Calculated properties

We ran r2SCAN, for the best-conducting or the mean polarisation on hexagonal BaMo₂N₄ in P6₃22, #182 (remark: above a zero of ε1 at 0.30 eV that is too damped to count) and found that its energy of the first plasmon for the polarisation of highest conductivity or averaged over polarisations is 12.03 eV. When trigonal Zr₃Ru₂Pd in P3̄m1, #164 (wavelength: 633, thickness: 10) is calculated with PBE, for the best-conducting or the mean polarisation, the energy of the first plasmon for the polarisation of highest conductivity or averaged over polarisations is 11.80 eV. When HfTe2Se in P21/m is calculated with r2SCAN+rVV10, for the best-conducting or the mean polarisation, the energy of the first plasmon for the polarisation of highest conductivity or averaged over polarisations is 18.37 eV. When hexagonal Sc₂WAlC₂ in P6₃/mmc, #194 is calculated with r2SCAN, for the best-conducting or the mean polarisation (remark: above a zero of ε1 at 1.46 eV that is too damped to count), the energy of the first plasmon for the polarisation of highest conductivity or averaged over polarisations is 16.85 eV. When cubic LiMg₂Ir in Fm3̄m, #225 is calculated with r2SCAN, for the best-conducting or the mean polarisation (remark: above a zero of ε1 at 0.93 eV that is too damped to count), the energy of the first plasmon for the polarisation of highest conductivity or averaged over polarisations is 5.84 eV. We ran r2SCAN, for the best-conducting or the mean polarisation on PdSn in Pnma and found that its energy of the first plasmon for the polarisation of highest conductivity or averaged over polarisations is 15.07 eV. When LuTe in P63/mmc is calculated with r2SCAN+rVV10, for the best-conducting or the mean polarisation, the energy of the first plasmon for the polarisation of highest conductivity or averaged over polarisations is 16.94 eV. We ran r2SCAN, for the best-conducting or the mean polarisation on trigonal Li₆Al₂Sn in P3̄m1, #164 (remark: above a zero of ε1 at 1.02 eV that is too damped to count) and found that its energy of the first plasmon for the polarisation of highest conductivity or averaged over polarisations is 12.43 eV. We ran r2SCAN, for the best-conducting or the mean polarisation on tetragonal NbSiSb in P4/nmm, #129 and found that its energy of the first plasmon for the polarisation of highest conductivity or averaged over polarisations is 19.28 eV. When tetragonal CsTlPo₄ in P4/mmm, #123 (wavelength: 633, thickness: 10) is calculated with PBE, for the best-conducting or the mean polarisation, the energy of the first plasmon for the polarisation of highest conductivity or averaged over polarisations is 9.89 eV. When ullmannite (NiSbS) is calculated with r2SCAN, for the best-conducting or the mean polarisation, the energy of the first plasmon for the polarisation of highest conductivity or averaged over polarisations is 6.17 eV. When cubic LiAl₂ in Fd3̄m, #227 is calculated with r2SCAN, for the best-conducting or the mean polarisation, the energy of the first plasmon for the polarisation of highest conductivity or averaged over polarisations is 13.59 eV. We ran r2SCAN, for the best-conducting or the mean polarisation on orthorhombic ThCrB₄ in Pbam, #55 (remark: above a zero of ε1 at 0.74 eV that is too damped to count) and found that its energy of the first plasmon for the polarisation of highest conductivity or averaged over polarisations is 17.81 eV. We ran r2SCAN, for the best-conducting or the mean polarisation on SrCd3 in Cmcm and found that its energy of the first plasmon for the polarisation of highest conductivity or averaged over polarisations is 8.25 eV. When cubic SbTe in Fm3̄m, #225 is calculated with r2SCAN+rVV10, for the best-conducting or the mean polarisation, the energy of the first plasmon for the polarisation of highest conductivity or averaged over polarisations is 5.45 eV. When hexagonal ScMg₆AlB₄ in P6̄m2, #187 is calculated with r2SCAN, for the best-conducting or the mean polarisation, the energy of the first plasmon for the polarisation of highest conductivity or averaged over polarisations is 6.81 eV. When orthorhombic Pt₄Ge in Cmmm, #65 (wavelength: 800, thickness: 10) is calculated with PBEsol, for the best-conducting or the mean polarisation (remark: above a zero of ε1 at 5.40 eV that is too damped to count), the energy of the first plasmon for the polarisation of highest conductivity or averaged over polarisations is 23.09 eV. We ran r2SCAN, for the best-conducting or the mean polarisation on trigonal SrAlSn in P3m1, #156 (remark: above a zero of ε1 at 0.94 eV that is too damped to count) and found that its energy of the first plasmon for the polarisation of highest conductivity or averaged over polarisations is 11.78 eV. We ran r2SCAN, for the best-conducting or the mean polarisation on LiCuSb in R-3m and found that its energy of the first plasmon for the polarisation of highest conductivity or averaged over polarisations is 2.61 eV. We ran PBEsol, for the best-conducting or the mean polarisation on NaCa3Cu2O6 in Cm (wavelength: 800, thickness: 10) and found that its energy of the first plasmon for the polarisation of highest conductivity or averaged over polarisations is 2.70 eV. When orthorhombic Bi₂O₂(BO₃) in Cmc2₁, #36 is calculated with r2SCAN, for the best-conducting or the mean polarisation (remark: above a zero of ε1 at 1.16 eV that is too damped to count), the energy of the first plasmon for the polarisation of highest conductivity or averaged over polarisations is 10.89 eV. When monoclinic ScRh₄Ir in C2/m, #12 is calculated with r2SCAN, for the best-conducting or the mean polarisation, the energy of the first plasmon for the polarisation of highest conductivity or averaged over polarisations is 10.02 eV. We ran r2SCAN, for the best-conducting or the mean polarisation on tetragonal SrSnP in P4/nmm, #129 (remark: above a zero of ε1 at 1.22 eV that is too damped to count) and found that its energy of the first plasmon for the polarisation of highest conductivity or averaged over polarisations is 12.59 eV. When cubic CuCdSb in F4̄3m, #216 is calculated with r2SCAN, for the best-conducting or the mean polarisation, the energy of the first plasmon for the polarisation of highest conductivity or averaged over polarisations is 11.89 eV. We ran r2SCAN, for the best-conducting or the mean polarisation on orthorhombic MgPdSn in Pnma, #62 and found that its energy of the first plasmon for the polarisation of highest conductivity or averaged over polarisations is 14.04 eV. We ran r2SCAN, for the best-conducting or the mean polarisation on tetragonal LiMgIn₂ in P4/mmm, #123 (wavelength: 225, thickness: 10) and found that its energy of the first plasmon for the polarisation of highest conductivity or averaged over polarisations is 11.50 eV. We ran r2SCAN, for the best-conducting or the mean polarisation on YCu5Al7 in Imm2 and found that its energy of the first plasmon for the polarisation of highest conductivity or averaged over polarisations is 16.30 eV. When KAs8 in P-3m1 is calculated with r2SCAN, for the best-conducting or the mean polarisation, the energy of the first plasmon for the polarisation of highest conductivity or averaged over polarisations is 15.94 eV. When YThS2 in R-3m (wavelength: 633, thickness: 10) is calculated with PBEsol, for the best-conducting or the mean polarisation, the energy of the first plasmon for the polarisation of highest conductivity or averaged over polarisations is 15.72 eV. When BaGa3Al2 in I4/mmm is calculated with r2SCAN, for the best-conducting or the mean polarisation, the energy of the first plasmon for the polarisation of highest conductivity or averaged over polarisations is 12.12 eV. We ran r2SCAN, for the best-conducting or the mean polarisation on CaCu2As2 in I4/mmm (remark: above a zero of ε1 at 0.75 eV that is too damped to count) and found that its energy of the first plasmon for the polarisation of highest conductivity or averaged over polarisations is 15.33 eV. We ran PBEsol, for the best-conducting or the mean polarisation on MgRhSi in Pnma (wavelength: 633, thickness: 10) (remark: above a zero of ε1 at 3.82 eV that is too damped to count) and found that its energy of the first plasmon for the polarisation of highest conductivity or averaged over polarisations is 18.38 eV.